A neutral Nb monovacancy (V<sub>Nb</sub>) (site 1 of 2) in Al<sub>9</sub>Nb<sub>3</sub>Ti<sub>4</sub> (space group P4/mmm) (32-atom cell) was studied in r2SCAN, where its mean radial displacement of the defect's first coordination shell (positive outward) equals -0.018 Å and its greatest distance moved by any host atom equals 0.053 Å. A neutral O monovacancy (V<sub>O</sub>) (site 1 of 2) in barium zirconium oxide (space group I4/mcm) (30-atom cell) was studied in PBE, where its mean radial displacement of the defect's first coordination shell (positive outward) equals 0.039 Å and its greatest distance moved by any host atom equals 0.041 Å. Within PBE, a neutral Hf-on-S antisite (Hf<sub>S</sub>) in CHf<sub>2</sub>S (space group R-3m) (28-atom cell) is found to have a mean radial displacement of the defect's first coordination shell (positive outward) of 0.036 Å and a greatest distance moved by any host atom of 0.266 Å. A neutral S-on-Sn antisite (S<sub>Sn</sub>) in Cu<sub>2</sub>HgS<sub>4</sub>Sn (space group I-42m) (32-atom cell) was studied in PBE, where its mean radial displacement of the defect's first coordination shell (positive outward) equals -0.006 Å and its greatest distance moved by any host atom equals 0.282 Å. A neutral Y vacancy in C14 Mg2Y (space group P63/mmc) (36-atom cell) was studied in r2SCAN, where its mean radial displacement of the defect's first coordination shell (positive outward) equals 0.018 Å and its greatest distance moved by any host atom equals 0.102 Å. Within LDA, a neutral As monovacancy (V<sub>As</sub>) (next to 3 Ga and 1 In) in As<sub>3</sub>Ga<sub>2</sub>In (space group Cm) (30-atom cell) is found to have a mean radial displacement of the defect's first coordination shell (positive outward) of -0.236 Å and a greatest distance moved by any host atom of 0.987 Å. A neutral P-on-Ga antisite in GaAlP2 (space group Pmn21) (under +1.5% of biaxial strain in the (001) plane, 32-atom cell) was studied in PBEsol, where its mean radial displacement of the defect's first coordination shell (positive outward) equals 0.038 Å and its greatest distance moved by any host atom equals 0.065 Å. Within r2SCAN, a neutral Al monovacancy (V<sub>Al</sub>) in AlBSb<sub>2</sub> (space group R3m) (28-atom cell) is found to have a mean radial displacement of the defect's first coordination shell (positive outward) of -0.315 Å and a greatest distance moved by any host atom of 0.409 Å. Within PBEsol, a neutral Sc monovacancy (V<sub>Sc</sub>) in N<sub>3</sub>Sc<sub>2</sub>Y (space group P-3m1) (24-atom cell) is found to have a mean radial displacement of the defect's first coordination shell (positive outward) of 0.146 Å and a greatest distance moved by any host atom of 0.154 Å. Within r2SCAN, a neutral Ag vacancy in TiAgAl2 (space group P4/mmm) (32-atom cell) is found to have a mean radial displacement of the defect's first coordination shell (positive outward) of -0.049 Å and a greatest distance moved by any host atom of 0.052 Å. Within PBEsol, the V(S)⁰ defect (site 2 of 2) in In₂GaAlS₆ (space group R3) (30-atom cell) is found to have a mean radial displacement of the defect's first coordination shell (positive outward) of -0.075 Å and a greatest distance moved by any host atom of 1.256 Å. Within PBEsol, a neutral Zn-on-Cd antisite (Zn<sub>Cd</sub>) in ordered Cd<sub>0.5</sub>Zn<sub>0.5</sub>O (space group P-4m2) (under -2.4% of biaxial strain in the (001) plane (on the ordered crystal's own axes), 32-atom cell) is found to have a mean radial displacement of the defect's first coordination shell (positive outward) of -0.184 Å and a greatest distance moved by any host atom of 0.184 Å. Within PBE, a neutral Zn monovacancy (V<sub>Zn</sub>) (site 5 of 5) in ordered ZnS<sub>0.2</sub>Se<sub>0.8</sub> (space group Cm) (30-atom cell) is found to have a mean radial displacement of the defect's first coordination shell (positive outward) of -0.124 Å and a greatest distance moved by any host atom of 0.132 Å. Within PBE, a neutral Ge monovacancy (V<sub>Ge</sub>) in lead metagermanate (space group R3c) (30-atom cell) is found to have a mean radial displacement of the defect's first coordination shell (positive outward) of 0.220 Å and a greatest distance moved by any host atom of 0.654 Å. A neutral Ta-on-Al antisite (Ta<sub>Al</sub>) (site 2 of 5) in Al<sub>10</sub>TaW (space group P312) (36-atom cell) was studied in r2SCAN, where its mean radial displacement of the defect's first coordination shell (positive outward) equals 0.025 Å and its greatest distance moved by any host atom equals 0.048 Å. Within PBEsol, the V(In)⁰ defect (site 1 of 2) in In₂GaAlN₄ (space group I4̄) (32-atom cell) is found to have a mean radial displacement of the defect's first coordination shell (positive outward) of 0.348 Å and a greatest distance moved by any host atom of 0.351 Å. A neutral N-on-C antisite in BaNCSCl (space group P21/m) (30-atom cell) was studied in PBEsol, where its mean radial displacement of the defect's first coordination shell (positive outward) equals -0.087 Å and its greatest distance moved by any host atom equals 0.175 Å. Within PBE, a neutral In monovacancy (V<sub>In</sub>) (site 1 of 3) in ordered In<sub>0.75</sub>Ga<sub>0.25</sub>N (space group P3m1) (32-atom cell) is found to have a mean radial displacement of the defect's first coordination shell (positive outward) of 0.167 Å and a greatest distance moved by any host atom of 0.199 Å. A neutral P monovacancy (V<sub>P</sub>) (site 2 of 3) in AlAsGaP (space group Pmm2) (24-atom cell) was studied in r2SCAN (remark: doubtful: the cells may differ in a second way, such as a distortion that only some of them made, so their differences needn't come from the stated change), where its mean radial displacement of the defect's first coordination shell (positive outward) equals -0.111 Å and its greatest distance moved by any host atom equals 0.785 Å. A neutral Ta-on-Ti antisite (Ta<sub>Ti</sub>) (site 2 of 2) in Al<sub>8</sub>RuTaTi<sub>2</sub> (space group Amm2) (36-atom cell) was studied in PBE, where its mean radial displacement of the defect's first coordination shell (positive outward) equals 0.005 Å and its greatest distance moved by any host atom equals 0.016 Å. Within LDA, a neutral O vacancy (next to 2 Ge) in GeSiN2O (space group Cm) (30-atom cell) is found to have a mean radial displacement of the defect's first coordination shell (positive outward) of -0.271 Å and a greatest distance moved by any host atom of 0.306 Å. A neutral Ti-on-Mo antisite (Ti<sub>Mo</sub>) in MoN<sub>2</sub>Ti (space group P-3m1) (36-atom cell) was studied in r2SCAN, where its mean radial displacement of the defect's first coordination shell (positive outward) equals -0.028 Å and its greatest distance moved by any host atom equals 0.053 Å. A neutral Ga vacancy (site 2 of 2) in ScInGa2O6 (space group R3) (40-atom cell) was studied in r2SCAN, where its mean radial displacement of the defect's first coordination shell (positive outward) equals 0.207 Å and its greatest distance moved by any host atom equals 0.313 Å. Within PBEsol, a neutral Cd monovacancy (V<sub>Cd</sub>) (site 2 of 2) in Cd<sub>2</sub>MgO<sub>4</sub>Zn (space group Pm) (32-atom cell) is found to have a mean radial displacement of the defect's first coordination shell (positive outward) of 0.201 Å and a greatest distance moved by any host atom of 0.570 Å. Within r2SCAN, a neutral K monovacancy (V<sub>K</sub>) in cubic perovskite potassium zinc trifluoride (35-atom cell) is found to have a mean radial displacement of the defect's first coordination shell (positive outward) of 0.082 Å and a greatest distance moved by any host atom of 0.091 Å. Within r2SCAN, a neutral O vacancy (next to 6 Mg) in Mg2ZnO3 (space group P-3m1) (24-atom cell) is found to have a mean radial displacement of the defect's first coordination shell (positive outward) of 0.014 Å and a greatest distance moved by any host atom of 0.014 Å. Within PBEsol, a neutral Sb vacancy in GaBAsSb (space group R3m) (28-atom cell) is found to have a mean radial displacement of the defect's first coordination shell (positive outward) of 0.145 Å and a greatest distance moved by any host atom of 0.737 Å. A neutral Se-on-S antisite (Se<sub>S</sub>) in SSe<sub>5</sub> (space group C2) (36-atom cell) was studied in PBE+D3(BJ), where its mean radial displacement of the defect's first coordination shell (positive outward) equals 0.058 Å and its greatest distance moved by any host atom equals 0.069 Å. Within PBE, a neutral Al monovacancy (V<sub>Al</sub>) (site 2 of 3) in ordered Ga<sub>0.5</sub>Al<sub>1.5</sub>O<sub>3</sub> (space group R3) (40-atom cell) is found to have a mean radial displacement of the defect's first coordination shell (positive outward) of 0.166 Å and a greatest distance moved by any host atom of 0.198 Å. Within PBEsol, a neutral Ta monovacancy (V<sub>Ta</sub>) (site 1 of 2) in C<sub>5</sub>Ta<sub>3</sub>Ti<sub>2</sub> (space group C2/m) (30-atom cell) is found to have a mean radial displacement of the defect's first coordination shell (positive outward) of 0.055 Å and a greatest distance moved by any host atom of 0.079 Å. Within r2SCAN, a neutral As-on-Al antisite in zinc-blende AlAs (space group F-43m) (54-atom cell) is found to have a mean radial displacement of the defect's first coordination shell (positive outward) of 0.135 Å and a greatest distance moved by any host atom of 0.135 Å. Within PBE, a neutral O vacancy (site 1 of 4) in Ge3SiO8 (space group C2) (24-atom cell) is found to have a mean radial displacement of the defect's first coordination shell (positive outward) of -0.282 Å and a greatest distance moved by any host atom of 0.397 Å.